DFT results

1. Cd(101̄0) on top of YCuO₂(101̄0), fit 2: r2SCAN+rVV10 shortest distance across 2.33 Å, interface dipole 0.639 eV
2. HoRh(100) on top of ZrMo₂(100): r2SCAN+rVV10 work of separation 4.72 J/m², shortest distance across 2.47 Å, contact potential 0.587 eV
3. tetragonal YSi₂(101) contact to Cu₂ZnGeS₄(110): r2SCAN+rVV10 with HSE06 band edges (remark: this method failed a lab check: a barrier's change between two metals on one substrate) electron barrier 0.845 eV, hole barrier 0.816 eV
4. P21/c La2SiO5(010) on P-3c1 Mg4Ta2O9(0001): r2SCAN+rVV10 work of separation 1.42 J/m², shortest distance across 1.92 Å, interface dipole 0.344 eV